When BaHfF₆ (barium hexafluorohafnate) [Fm-3m] is calculated with HSE06, the formation energy is -4.04 eV per atom.
When ScIBr [P-1] is calculated with r2SCAN+rVV10, the formation energy is -1.53 eV per atom.